First-principles data

| compound | space group | method | calculated band gap [eV] | observed |
|---|---|---|---|---|
| InGa3As4 | I-42m | HSE06@PBE | 0.85 | In0.25Ga0.75As (alloy, F-43m): band gap 1.18 eV (film, strained on GaAs, optical measurement) |